Computed values

1. ZrO$_2$:Y (Pca2₁, 6.25% cation-site substitution, 1.56% of O sites vacant for charge balance), stress-free, one Zr$_{30}$Y$_2$O$_{63}$ SQS, homogeneous ferroelectric reversal along the tetragonal-mediated path: GGA-PBEsol (remark: the same calculation in r2SCAN+rVV10 missed its lab check; real films switch at far lower fields) intrinsic coercive field from the path's steepest slope (forward) 7.5 MV/cm, intrinsic coercive field from the path's steepest slope (backward) 5.8 MV/cm
2. wurtzite Al0.67Sc0.33N with Si on 6.25% of the cation sites and compensating vacancies on 2.08% of the cation sites, stress-free, one quasi-random Al28Sc16Si3N48 cell, uniform polarization reversal through the layered hexagonal structure: GGA-PBEsol (remark: the same calculation in r2SCAN+rVV10 missed its lab check; real films switch at far lower fields) intrinsic coercive field from the path's steepest slope (forward) 10.7 MV/cm, intrinsic coercive field from the path's steepest slope (backward) 13.2 MV/cm
3. polar orthorhombic (Pca21) ZrO$_2$ with Ti on 6.25% of the cation sites, uniform cation-plane-crossing switching path through Pbcm (oxygen crosses), (111) film, ε$_{biax}$ = +1%, one quasirandom Zr$_{30}$Ti$_2$O$_{64}$ cell: LDA (remark: the same calculation in r2SCAN+rVV10 missed its lab check; real films switch at far lower fields) intrinsic coercive field from the path's steepest slope (forward) 14.1 MV/cm, intrinsic coercive field from the path's steepest slope (backward) 14.8 MV/cm
4. polar orthorhombic (Pca21) ZrO2 with Gd on 6.25% of the cation sites and compensating vacancies on 1.56% of the O sites, stress-free, one quasi-random Zr30Gd2O63 cell, uniform polarization reversal with the polar and spacer layers swapping roles: r²SCAN+rVV10 (remark: this method missed its lab check; real films switch at far lower fields) intrinsic coercive field from the path's steepest slope (forward) 4.9 MV/cm, intrinsic coercive field from the path's steepest slope (backward) 5.0 MV/cm
5. polar orthorhombic (Pca21) Hf$_{0.5}$Zr$_{0.5}$O$_2$ with Ti on 3.12% of the cation sites, mechanically free, single SQS configuration Zr$_{16}$Hf$_{15}$TiO$_{64}$, uniform polarization flip, spacer layers turn polar and polar layers turn into spacers: LDA (remark: the same calculation in r2SCAN+rVV10 missed its lab check; another path to the same state is lower; real films switch at far lower fields) intrinsic coercive field from the path's steepest slope (forward) 20.6 MV/cm, intrinsic coercive field from the path's steepest slope (backward) 20.4 MV/cm
6. HfO$_2$:Sr (Pca2₁, 3.12% cation-site substitution, 1.56% of O sites vacant for charge balance), (001)-oriented film at -3% epitaxial strain, biaxial, one Hf$_{31}$SrO$_{63}$ special quasirandom structure, uniform switching through the t-phase: r²SCAN (remark: the same calculation in r2SCAN+rVV10 missed its lab check; real films switch at far lower fields) intrinsic coercive field from the path's steepest slope (forward) 21.8 MV/cm, intrinsic coercive field from the path's steepest slope (backward) 12.3 MV/cm
7. polar orthorhombic (Pca21) ZrO$_2$ with Ge on 6.25% of the cation sites, fully relaxed, one Zr$_{30}$Ge$_2$O$_{64}$ SQS, uniform shift-across (SA) switching path through Pbcm, O passing through the cation planes: LDA (remark: the same calculation in r2SCAN+rVV10 missed its lab check; real films switch at far lower fields) intrinsic coercive field from the path's steepest slope (forward) 16.4 MV/cm, intrinsic coercive field from the path's steepest slope (backward) 16.5 MV/cm
8. HfO$_2$:Dy (Pca2₁, 6.25% cation-site substitution, 1.56% of O sites vacant for charge balance), stress-free, one Hf$_{30}$Dy$_2$O$_{63}$ SQS, homogeneous ferroelectric reversal along the tetragonal-mediated path: r²SCAN (remark: the same calculation in r2SCAN+rVV10 missed its lab check; the tetragonal structure is distorted; real films switch at far lower fields) intrinsic coercive field from the path's steepest slope (forward) 15.9 MV/cm, intrinsic coercive field from the path's steepest slope (backward) 12.0 MV/cm
9. HfO$_2$:Ca (Pca2₁, 3.12% cation-site substitution, 1.56% of O sites vacant for charge balance), film orientation (001), biaxial strain +3%, one Hf$_{31}$CaO$_{63}$ SQS, switching path: uniform, polar ↔ spacer layer swap: r²SCAN+rVV10 (remark: this method missed its lab check; the path passes a structure below both polar states; real films switch at far lower fields) intrinsic coercive field from the path's steepest slope (forward) 29.4 MV/cm, intrinsic coercive field from the path's steepest slope (backward) 32.7 MV/cm
10. wurtzite AlN with Zn on 25% of the cation sites and Hf on 25% of the cation sites, stress-free, one quasi-random Al24Zn12Hf12N48 cell, uniform polarization reversal through the layered hexagonal structure: GGA-PBEsol (remark: the same calculation in r2SCAN+rVV10 missed its lab check; real films switch at far lower fields) intrinsic coercive field from the path's steepest slope (forward) 11.4 MV/cm, intrinsic coercive field from the path's steepest slope (backward) 12.5 MV/cm
11. ZrO$_2$:Gd (Pca2₁, 6.25% cation-site substitution, 1.56% of O sites vacant for charge balance), film orientation (001), biaxial strain +3%, one Zr$_{30}$Gd$_2$O$_{63}$ SQS, switching path: uniform, polar ↔ spacer layer swap: LDA (remark: the same calculation in r2SCAN+rVV10 missed its lab check; real films switch at far lower fields) intrinsic coercive field from the path's steepest slope (forward) 30.5 MV/cm, intrinsic coercive field from the path's steepest slope (backward) 28.2 MV/cm
12. polar o-phase HfO$_2$ (Pca2_1) doped with Sc on 6.25% of cation sites, with 1.56% of the O sites vacant for charge compensation and a further 3.12% vacant uncompensated, mechanically free, single SQS configuration Hf$_{30}$Sc$_2$O$_{61}$, uniform polarization flip, spacer layers turn polar and polar layers turn into spacers: LDA (remark: the same calculation in r2SCAN+rVV10 missed its lab check; real films switch at far lower fields) intrinsic coercive field from the path's steepest slope (forward) 14.8 MV/cm, intrinsic coercive field from the path's steepest slope (backward) 9.2 MV/cm
13. ZrO$_2$:Sr (Pca2₁, 3.12% cation-site substitution, 1.56% of O sites vacant for charge balance), stress-free, one Zr$_{31}$SrO$_{63}$ SQS, homogeneous ferroelectric reversal along the tetragonal-mediated path: r²SCAN (remark: the same calculation in r2SCAN+rVV10 missed its lab check; real films switch at far lower fields) intrinsic coercive field from the path's steepest slope (forward) 8.0 MV/cm, intrinsic coercive field from the path's steepest slope (backward) 4.5 MV/cm
14. polar orthorhombic (Pca21) ZrO$_2$ with Ge on 6.25% of the cation sites, (111)-oriented film at 0% epitaxial strain, biaxial, one Zr$_{30}$Ge$_2$O$_{64}$ special quasirandom structure, uniform switching through the t-phase: GGA-PBEsol (remark: the same calculation in r2SCAN+rVV10 missed its lab check; real films switch at far lower fields) intrinsic coercive field from the path's steepest slope (forward) 8.5 MV/cm, intrinsic coercive field from the path's steepest slope (backward) 7.2 MV/cm
15. Hf$_{0.5}$Zr$_{0.5}$O$_2$:Al (Pca2₁, 6.25% cation-site substitution, 1.56% of O sites vacant for charge balance), (001)-oriented film at 0% epitaxial strain, biaxial, one Hf$_{15}$Zr$_{15}$Al$_2$O$_{63}$ special quasirandom structure, uniform switching through the t-phase: GGA-PBEsol (remark: the same calculation in r2SCAN+rVV10 missed its lab check; the tetragonal structure is distorted; real films switch at far lower fields) intrinsic coercive field from the path's steepest slope (forward) 8.3 MV/cm, intrinsic coercive field from the path's steepest slope (backward) 5.4 MV/cm
16. polar orthorhombic (Pca21) Hf0.5Zr0.5O2 with Gd on 6.25% of the cation sites, Ce on 3.12% of the cation sites and compensating vacancies on 1.56% of the O sites, stress-free, one quasi-random Zr15Hf14Gd2CeO63 cell, uniform polarization reversal with oxygen crossing the cation planes, through Pbcm: GGA-PBEsol (remark: the same calculation in r2SCAN+rVV10 missed its lab check; real films switch at far lower fields) intrinsic coercive field from the path's steepest slope (forward) 16.6 MV/cm, intrinsic coercive field from the path's steepest slope (backward) 20.9 MV/cm
17. polar orthorhombic (Pca21) Hf$_{0.5}$Zr$_{0.5}$O$_2$ with Te on 3.12% of the cation sites, stress-free, one Zr$_{16}$Hf$_{15}$TeO$_{64}$ SQS, homogeneous ferroelectric reversal along the tetragonal-mediated path: LDA (remark: the same calculation in r2SCAN+rVV10 missed its lab check; real films switch at far lower fields) intrinsic coercive field from the path's steepest slope (forward) 17.0 MV/cm, intrinsic coercive field from the path's steepest slope (backward) 17.0 MV/cm
18. wz-GaN:Mg,Hf with 16.7% Mg and 16.7% Hf as percentages of all cation sites, 0 GPa, one Ga$_{32}$Mg$_8$Hf$_8$N$_{48}$ quasirandom supercell, spatially uniform +P to −P switching through P6_3/mmc: LDA (remark: the same calculation in r2SCAN+rVV10 missed its lab check; real films switch at far lower fields) intrinsic coercive field from the path's steepest slope (forward) 20.7 MV/cm, intrinsic coercive field from the path's steepest slope (backward) 21.6 MV/cm
19. wz-AlN:Ca,Si with 8.33% Ca and 8.33% Si as percentages of all cation sites, 0 GPa, one Al$_{40}$Ca$_4$Si$_4$N$_{48}$ quasirandom supercell, spatially uniform +P to −P switching through P6_3/mmc: GGA-PBEsol (remark: the same calculation in r2SCAN+rVV10 missed its lab check; real films switch at far lower fields) intrinsic coercive field from the path's steepest slope (forward) 28.4 MV/cm, intrinsic coercive field from the path's steepest slope (backward) 28.7 MV/cm
20. wurtzite AlN with B on 8.33% of the cation sites, (0001) film at +1% biaxial strain, one quasi-random Al44B4N48 cell, uniform polarization reversal through the layered hexagonal structure: LDA (remark: the same calculation in r2SCAN+rVV10 missed its lab check; real films switch at far lower fields) intrinsic coercive field from the path's steepest slope (forward) 31.5 MV/cm, intrinsic coercive field from the path's steepest slope (backward) 31.4 MV/cm
21. Hf$_{0.5}$Zr$_{0.5}$O$_2$:Ca (Pca2₁, 3.12% cation-site substitution, 1.56% of O sites vacant for charge balance), uniform cation-plane-crossing switching path through Pbcm (oxygen crosses), (001) film, ε$_{biax}$ = 0%, one quasirandom Zr$_{16}$Hf$_{15}$CaO$_{63}$ cell: r²SCAN+rVV10 (remark: this method missed its lab check; real films switch at far lower fields) intrinsic coercive field from the path's steepest slope (forward) 16.9 MV/cm, intrinsic coercive field from the path's steepest slope (backward) 16.9 MV/cm
22. ZrO$_2$:Sr (Pca2₁, 3.12% cation-site substitution, 1.56% of O sites vacant for charge balance), film orientation (111), biaxial strain +2%, one Zr$_{31}$SrO$_{63}$ SQS, switching path: uniform, polar ↔ spacer layer swap: GGA-PBEsol (remark: the same calculation in r2SCAN+rVV10 missed its lab check; real films switch at far lower fields) intrinsic coercive field from the path's steepest slope (forward) 5.8 MV/cm, intrinsic coercive field from the path's steepest slope (backward) 6.0 MV/cm
23. polar orthorhombic (Pca21) HfO2 with La on 12.5% of the cation sites and Nb on 12.5% of the cation sites, stress-free, one quasi-random Hf24La4Nb4O64 cell, uniform polarization reversal through the tetragonal structure: GGA-PBEsol (remark: the same calculation in r2SCAN+rVV10 missed its lab check; real films switch at far lower fields) intrinsic coercive field from the path's steepest slope (forward) 9.0 MV/cm, intrinsic coercive field from the path's steepest slope (backward) 9.1 MV/cm
24. HfO$_2$:Bi (Pca2₁, 6.25% cation-site substitution, 1.56% of O sites vacant for charge balance), mechanically free, single SQS configuration Hf$_{30}$Bi$_2$O$_{63}$, uniform polarization flip, spacer layers turn polar and polar layers turn into spacers: r²SCAN (remark: the same calculation in r2SCAN+rVV10 missed its lab check; real films switch at far lower fields) intrinsic coercive field from the path's steepest slope (forward) 13.0 MV/cm, intrinsic coercive field from the path's steepest slope (backward) 8.6 MV/cm